Computed values

Fe2Co2Al (space group R-3m); r2SCAN; largest local moment 2.93 Bohr magnetons; μ_0M_s 1.61 T; absolute spin polarisation at the Fermi level 0.00 %; energy of the lowest non-ferromagnetic order relative to the ferromagnetic state 119 meV per magnetic atom